DFT results

Task: estimate the PET-OMat-S (machine-learned potential) result for the (001) surface plane of WGe (#198) (thickness t = 5.0 Å).
Answer: surface energy 1.42 J/m²

Task: estimate the PET-OMat-S (machine-learned potential) result for the (11-20) surface plane of SnSi2CGe2 (#156) (thickness t = 7.6 Å).
Answer: surface energy 1.04 J/m²

Task: estimate the PBEsol result for the (100) surface plane of D022 NbPd3 (thickness t = 7.8 Å).
Answer: surface energy 2.41 J/m²

Task: estimate the r2SCAN result for the (010) surface of CoWP (Pnma) (3.8 Å film) (remark: doubtful: it includes the strain energy of another functional's geometry).
Answer: surface energy 2.43 J/m²

Task: estimate the optB86b-vdW+U result for the (100) surface plane of TiNbO4 (#65) (thickness t = 13.2 Å) (remark: doubtful: it includes the strain energy of another functional's geometry).
Answer: surface energy 0.99 J/m²

Q: What does RPBE give for the (11-20) surface plane of SrCdSnH2 (#156) (thickness t = 9.5 Å)?
A: The surface energy is 0.37 J/m².

Q: What does PBE give for the (100) surface of LaAuAl3 (I4mm) (8.7 Å film) (remark: doubtful: it includes the strain energy of another functional's geometry)?
A: The surface energy is 1.20 J/m².

Task: estimate the PBE result for the (11-20) surface of NaSnP (P63mc) (9.8 Å film).
Answer: surface energy 0.60 J/m²

Task: estimate the MACE-MPA-0 (machine-learned potential) result for the (100) surface of WP2 (C2/m) (14.9 Å film).
Answer: surface energy 1.61 J/m²

Task: estimate the PBEsol result for the (11-20) surface plane of AuAlSn2 (#164) (thickness t = 9.0 Å).
Answer: surface energy 0.62 J/m²

Task: estimate the PET-MAD-S 1.6 (machine-learned potential) result for the (001) surface plane of TiTa2Si6 (#21) (thickness t = 13.2 Å).
Answer: surface energy 2.32 J/m²

Experimentally, SiO2 (quartz, P3121) has a mean surface energy of 0.78 J/m² (powder).
Task: estimate the r2SCAN result for the (0001) surface plane of alpha-quartz SiO2 (thickness t = 10.9 Å).
Answer: surface energy 2.59 J/m²

Task: estimate the PBEsol result for the (100) surface of HfZrO4 (Pmmn) (5.4 Å film) (remark: doubtful: it includes the strain energy of another functional's geometry).
Answer: surface energy 1.97 J/m²

Task: estimate the PBEsol result for the (11-20) surface plane of ZnGeN2 (#160) (thickness t = 6.4 Å) (remark: doubtful: it includes the strain energy of another functional's geometry).
Answer: surface energy 1.30 J/m²

Q: What does vdW-DF-C09 give for the (001) surface plane of manganosite (MnO) (thickness t = 13.0 Å) (remark: not the ground state; doubtful: it includes the strain energy of another functional's geometry)?
A: The surface energy is 1.02 J/m².

Q: What does LDA give for the (11-20) surface plane of VMoN2 (#187) (thickness t = 8.5 Å) (remark: doubtful: it includes the strain energy of another functional's geometry)?
A: The surface energy is 3.13 J/m².